## N2* → 2 N* on F-precovered Ir(211) (11.0 F/nm²), surface cell area 1.09 nm²
RPBE//rev-vdW-DF2 results
remark: the layer rearranges into a higher form than its reference, and a lower one may exist; the barrier may be too high, as the path starts above the reactants' lowest state; the reactant is unbound in this method, so this means little
activation barrier from the adsorbed reactant: 2.61 eV

## the gas-phase reaction BH2(nPr) → BH2 + nPr
PBE0-D3(BJ) results
remark: not checked against measurements
bond dissociation enthalpy at 298 K: 419.7 kJ/mol
reaction entropy at 298 K and 1 bar: 167 J/(mol K)

## diamond cubic Si, C-vacancy complex, charge +1, spin 1/2, about C3v symmetry, nucleus: Si with 3 Si at 2.34 to 2.37 Å, 4.34 Å from the atom with the most spin, mean of 3 alike
PBEsol on HSE06 geometries results
remark: sensitive to the k-mesh; rough, as it's sensitive to the k-mesh; the isotropic part lacks core polarization
isotropic ²⁹Si hyperfine coupling a: -6.11 MHz
axial ²⁹Si hyperfine coupling b (A∥ = a + 2b): -1.58 MHz

## the gas-phase dissociative electron attachment e⁻ + Rh(C5Me5) → Rh⁻ + C5Me5
ωB97M-V//ωB97X-D3(BJ) results
remark: not checked against measurements; an atom's spin-orbit lowering may be too small
thermochemical threshold energy at 0 K: 2.05 eV

## BAs (F-43m), intrinsic stacking fault (ISF) on (111), p-type, carrier concentration 2×10²⁰ cm⁻³
PBEsol on r²SCAN geometries results
remark: not checked against measurements
fault energy: 28.0 mJ/m²

## O-vacancy defect in a-In-Ga-Zn-O of metal composition In:Ga:Zn = 4:2:3 (atomic)
r²SCAN results
remark: a learned potential made the glass; probably too shallow; leaves out levels buried in the valence band; some of its traps are shallow in r2SCAN, and may ionise in a larger cell
standard deviation over sites of the filled Kohn-Sham defect level (charge 0): 0.29 eV

## cleavage of the Si–N bond of the silicon nitride cluster model SiH(OH)2-NHSiH3 by HF in aqueous solution, 3 extra explicit H2O, [etchant] = 1 M, associative pathway
B3LYP-D4/C-PCM results
remark: this method missed its lab check; ωB97M-V's Si-N barriers are far below those from measured etch rates
Gibbs energy rise at 25 °C (between the two points that set ωB97M-V's barrier): 56.5 kJ/mol

## aqueous conversion of [Ti(C4H5O4)(OH)3(H2O)] (distorted octahedral, singlet, ligand bound by 2 carboxyl O, protonated at carboxyl O) to [Ti(C4H4O4)(OH)2(H2O)] (trigonal bipyramidal, singlet, ligand bound by 2 carboxyl O), balanced by liquid water; ligand, in any protonation state: succinate
PBE0-D3(BJ)/SMD//B3LYP-D4 with no outer waters results
remark: not checked against measurements
standard Gibbs energy change at 25 °C: 8.1 kJ/mol

## thermal ALD of RuSi on Ru/Si-terminated CsCl-type RuSi(110) from Ru(dmbd)(CO)3, then SiH4, doses: 10 Pa for 2 s then 100 Pa for 10 s, with 5 s purges, dmbd: 2,3-dimethylbutadiene
a mean-field microkinetic model on r²SCAN+rVV10//rev-vdW-DF2 (worse than guessing on published processes) results
remark: this model missed its lab check; growth from the precursor alone may be false; the model has no sink for the precursor's carbon, so any that stays limits growth; no growth of RuSi, with solid SiC favoured; that may be false, as this functional puts deposition too far uphill
net Ru growth per cycle (100 °C): 0.00 atoms/nm²
net Si growth per cycle (100 °C): 0.00 atoms/nm²
net Ru growth per cycle (200 °C): 0.00 atoms/nm²
net Si growth per cycle (200 °C): 0.00 atoms/nm²

## a free-standing (-111) film of 5 cation layers cut from monoclinic (P21/c) ZrO2, with 4 H2O taken up on each face per 44 Å² cell
r²SCAN on r²SCAN+rVV10 geometries results
remark: not checked against measurements
energy relative to the bulk monoclinic (P21/c) phase and free H2O at 0 K: -115.6 meV per cation

## regular Si-Si bond with added H near the interface of Si4O5N2 on Si(001), depth in Si = 1.0 Å, relative to interface 1
HSE06 results
remark: one site in one model; the defect moves or rebonds away from this site
net spin moment (charge state -1): 0.00 μB
length of the H atom's shortest bond, to Si (charge state -1): 1.488 Å
intrinsic atomic orbital (IAO) charge of the H atom (charge state -1): -0.12 e

## zinc-blende InP, P-site Sn
DD-RSH-CAM results
remark: a charge may not be stable; this method missed its lab check
transition level above valence band (+2/+1): 0.01 eV
transition level below conduction band (+2/+1): 1.44 eV
transition level above valence band (+1/0): 0.21 eV
transition level below conduction band (+1/0): 1.24 eV
transition level above valence band (0/-1): 0.68 eV
transition level below conduction band (0/-1): 0.77 eV

## CH2OH* dissociation to HCHO* + H* at the (111) surface of rhodium
rev-vdW-DF2 results
remark: this method missed its lab check
activation barrier from the adsorbed reactant: 0.72 eV

## Si substituting for Ti at the coincidence interface of C54 TiSi2(001) with two sheets of graphene, one antisite atom per 0.59 nm², matched at 1:4 surface cells, rotated by 0.1°, graphene strained by -2.8% and -3.4%, with a the shortest axis and c the longest
RPBE+D4 results
remark: not checked against measurements; an idealized interface, with no sites tried inside the graphene; the antisite atom relaxes over 1 Å off that site
segregation energy from a substitutional site in bulk TiSi2 (negative if bound) (most stable site): -2.93 eV

## GaAs (F-43m), under [110] uniaxial tensile stress
r²SCAN results
transverse strain (along [001], at 15% tensile strain): -6.9 %
transverse strain (along [001], at 17.5% tensile strain): -8.2 %
transverse strain (along [001], at 20% tensile strain): -9.6 %
transverse strain (along [001], at 22.5% tensile strain): -11.1 %
transverse strain (along [001], at 25% tensile strain): -13.1 %
transverse strain (along [001], at 27.5% tensile strain): -15.2 %

## a-SiO2 with an OH site density of 4.1 sites/nm², reaction [C2H3O2]* + Mo(NtBu)2(NMe2)2 → NMe2* + [C2H3O2]Mo(NtBu)2(NMe2) (Mo(NtBu)2(NMe2)2 = bis(tert-butylimido)bis(dimethylamido)molybdenum) at a full inhibitor layer of acetic acid (bound by AcOH + OH* → C2H3O2* + H2O; 3.4 per nm²), less one molecule per cell,, 1.45 nm² supercell
HSE06-D3(BJ)//r²SCAN+rVV10 results
remark: not checked against measurements; an unconfirmed saddle; one patch of a glass that a learned potential made; the slab has a lower form
transition-state energy (relative to the separated reactants): 0.07 eV
activation barrier (from the adsorbed state): 1.09 eV